Simulation summary

At the r2SCAN, with independent particles level, AsMnNi6 (P4/mmm, #123) shows an imaginary part of the film's refractive index at 193 nm of 1.94 and a film n at 193 nm of 1.45.
At the r2SCAN, with independent particles level, Au5BiK12 (Immm, #71) shows an imaginary part of the film's refractive index at 193 nm of 0.89, a film n at 193 nm of 0.81 and a thickness for OD 3 at 193 nm of 126 nm.
At the r2SCAN, with independent particles level, Sc4Zn3Al (R-3m) shows an imaginary part of the film's refractive index at 193 nm of 2.81 and a film n at 193 nm of 1.48.
According to r2SCAN, with independent particles, Fe8Ga (I4/mmm) has an imaginary part of the film's refractive index at 193 nm of 1.44, a film n at 193 nm of 1.39 and a thickness for OD 3 at 193 nm of 76 nm.
At the r2SCAN with the gap of HSE06, with independent particles level, E-type Gd2O7Si2 (Pnma, #62) shows an imaginary part of the film's refractive index at 193 nm of 0.00 and a film n at 193 nm of 1.94.
At the r2SCAN with the gap of HSE06, with independent particles level, KN7O2Si6 (Cm, #8) shows an imaginary part of the film's refractive index at 193 nm of 0.06 and a film n at 193 nm of 2.24.
At the r2SCAN+U with the gap of HSE06, with independent particles level, C4CaNi3O12 (R32, #155) shows an imaginary part of the film's refractive index at 193 nm of 0.32 and a film n at 193 nm of 2.05.
At the r2SCAN, with independent particles level, TiZn4 (Imma, #74) shows an imaginary part of the film's refractive index at 193 nm of 2.58 and a film n at 193 nm of 0.66.
According to r2SCAN, with independent particles, GaHfRu (P-62m, #189) has an imaginary part of the film's refractive index at 193 nm of 2.35, a film n at 193 nm of 1.48 and a thickness for OD 3 at 193 nm of 46 nm.
According to r2SCAN, with independent particles, CoDySn (Pnma, #62) has an imaginary part of the film's refractive index at 193 nm of 2.16 and a film n at 193 nm of 1.55.
According to r2SCAN, with independent particles, Ni5Pd4 (I4/mmm) has an imaginary part of the film's refractive index at 193 nm of 1.71, a film n at 193 nm of 1.02 and a thickness for OD 3 at 193 nm of 66 nm.
At the r2SCAN, with independent particles level, Al3Ge (Pm-3m, #221) shows an imaginary part of the film's refractive index at 193 nm of 2.41, a film n at 193 nm of 0.15 and a thickness for OD 3 at 193 nm of 50 nm.